Calculated properties

According to r2SCAN + transition-state theory with r2SCAN vibrations, Al3Hf (space group I4/mmm) (0.2 at.% excess Al, D022 structure) (remark: this method missed its lab check on diffusion in compounds; a lower path may exist) has a diffusion activation energy Q of Al in the c direction at 300 °C (net atomic transport, not tracer) of 1.78 eV, a log10 of the mass-transport (non-tracer) diffusion coefficient of Al along the c axis in cm²/s at 100 °C of -26.3, a log10 of the mass-transport (non-tracer) diffusion coefficient of Al along the c axis in cm²/s at 300 °C of -17.9, a log10 of the mass-transport (non-tracer) diffusion coefficient of Al along the c axis in cm²/s at 400 °C of -15.6, a D0 of Al for net transport (not tracer), ∥ c of 0.005 cm²/s and a Va of D_Al parallel to the c-axis (net-transport diffusivity, not tracer) of 0.33 atomic volumes.